[LDA] rock-salt GaTe [Fm-3m], B substituting for Te, 12.5% B: electronic DOS in a window of about ±0.4 eV centered on the Fermi energy = 0.314 states/eV per atom
[r2SCAN] ZrWN2 [P-6m2], Bi substituting for Zr, 1 in 8: electronic DOS in a window of about ±0.4 eV centered on the Fermi energy = 0.406 states/eV per atom
[r2SCAN] MAX-phase Ti2GaC, Mo_Ti, substituted fraction x = 1/16: electronic DOS in a window of about ±0.4 eV centered on the Fermi energy = 0.359 states/eV per atom
[r2SCAN] SrMgIrO6 [P312, #149], Mg_i[0], simulation box of 27 atoms: electronic DOS in a window of about ±0.4 eV centered on the Fermi energy = 0.588 states/eV per atom
[HSE06] PtCu [Pmc2_1, #26]: electronic DOS in a window of about ±0.4 eV centered on the Fermi energy = 0.444 states/eV per atom
[BEEF-vdW] Pd2CuAs [Fm-3m, #225], Li_Cu, substituted fraction x = 1/8: electronic DOS in a window of about ±0.4 eV centered on the Fermi energy = 0.437 states/eV per atom
[r2SCAN] La6CO5 [C2/m, #12], V_La[0] (site 2 of 2), simulation box of 36 atoms: electronic DOS in a window of about ±0.4 eV centered on the Fermi energy = 0.332 states/eV per atom
[GAM] ordered Ca4Mg1.5Zn1.5 [Amm2, #38]: electronic DOS in a window of about ±0.4 eV centered on the Fermi energy = 0.762 states/eV per atom
[HSE06] Ta9Pd25Si2 [C2, #5], far configuration: electronic DOS in a window of about ±0.4 eV centered on the Fermi energy = 0.384 states/eV per atom
[HSE06] Pt3Al [I4/mcm, #140], Si_Al, substituted fraction x = 1/8: electronic DOS in a window of about ±0.4 eV centered on the Fermi energy = 0.382 states/eV per atom
[r2SCAN] TmPtP [P-6m2, #187]: electronic DOS in a window of about ±0.4 eV centered on the Fermi energy = 1.478 states/eV per atom, spin polarization near the Fermi level = -72.24 %, highest spin moment of any atom = 1.566 Bohr magnetons
[r2SCAN] La2CoZnBi [P4/mmm], Mg substituting for Zn, 1 in 6: electronic DOS in a window of about ±0.4 eV centered on the Fermi energy = 0.378 states/eV per atom
[r2SCAN] L12 NbRu3 [Pm-3m, #221], Cr_Ru, substituted fraction x = 1/24: electronic DOS in a window of about ±0.4 eV centered on the Fermi energy = 1.028 states/eV per atom, spin polarization near the Fermi level = 0.35 %, highest spin moment of any atom = 2.759 Bohr magnetons
[r2SCAN] Ta2TiO6 [C2/m], N substituting for O (site 4 of 5), 8.33% N: electronic DOS in a window of about ±0.4 eV centered on the Fermi energy = 0.288 states/eV per atom, spin polarization near the Fermi level = 45.24 %, total magnetization of the cell = 2.922 Bohr magnetons, highest spin moment of any atom = 0.807 Bohr magnetons
[r2SCAN] ScZrIn [P63/mmc]: electronic DOS in a window of about ±0.4 eV centered on the Fermi energy = 1.137 states/eV per atom
[MS-B86bl] B2 RuSi, W_Si, substituted fraction x = 1/16: electronic DOS in a window of about ±0.4 eV centered on the Fermi energy = 0.328 states/eV per atom
[HSE06] MoP2 [Cmc2_1, #36]: electronic DOS in a window of about ±0.4 eV centered on the Fermi energy = 0.112 states/eV per atom
[r2SCAN] HfNiAuAl [P-3m1, #164], Sc_Hf, substituted fraction x = 1/8: electronic DOS in a window of about ±0.4 eV centered on the Fermi energy = 0.398 states/eV per atom
[v2-sregTM] Sr2Au5Al5 [Pmmm, #47], Pd_Au (next to 6 Al), substituted fraction x = 1/10: electronic DOS in a window of about ±0.4 eV centered on the Fermi energy = 0.398 states/eV per atom
[HSE06] AgSnBi [R-3m, #166]: electronic DOS in a window of about ±0.4 eV centered on the Fermi energy = 0.233 states/eV per atom
[r2SCAN] Co2FeAl [Fm-3m, #225], Li_Co, substituted fraction x = 1/16: electronic DOS in a window of about ±0.4 eV centered on the Fermi energy = 0.371 states/eV per atom, spin polarization near the Fermi level = -5.12 %, total magnetization of the cell = 38.77 Bohr magnetons, highest spin moment of any atom = 2.886 Bohr magnetons
[PBEsol] Ag3Cu5 [P4mm], Ni substituting for Ag (site 2 of 3), 1 in 12: electronic DOS in a window of about ±0.4 eV centered on the Fermi energy = 0.316 states/eV per atom
[r2SCAN] Li7Mg5Ni4Ag2 [Cm, #8]: electronic DOS in a window of about ±0.4 eV centered on the Fermi energy = 0.397 states/eV per atom, E_mix (ref. Mg6Ni2Ag and Li6Ni2Ag, both P-3m1) = -16.93 meV/atom
[HSE06] Ca4HfNb3N8 [R-3m], neutral Nb vacancy, 32-atom cell: electronic DOS in a window of about ±0.4 eV centered on the Fermi energy = 0.106 states/eV per atom